Compound & Space group & Theory & Formation energy [eV atom⁻¹] \\
\hline
Cu$_{11}$O$_{5}$ & P-1 & r2SCAN & -0.37 \\
NdAlBi$_2$ & P$\bar{1}$, No. 2 & r2SCAN+rVV10 & -0.56 \\
As$_{4}$CoFeRhSb & Cc & r2SCAN+rVV10 & -0.30 \\
YInHfTe5 & P-1 & r2SCAN+rVV10 & -0.93 \\
lanthanum titanium oxynitride & Pna2$_{1}$ & r2SCANh & -3.01 \\
O$_{3}$SnZr & R-3c & r2SCAN+rVV10 & -2.60 \\
GeMo$_{9}$ & C2/m & PBEsol & -0.03 \\
AlCd$_{4}$PTe$_{4}$ & P3 & r2SCAN+rVV10 & -0.50 \\
GeSi$_{2}$Te$_{5}$ & P2$_{1}$/c & r2SCAN+rVV10 & -0.06 \\
Co4NiGa5 & P4/m & r2SCAN & -0.23 \\
InKSe$_{2}$ & C2/c & r2SCAN+rVV10 & -1.10 \\
CaCo$_{2}$Cu$_{2}$Mg & Imm2 & r2SCAN & 0.05 \\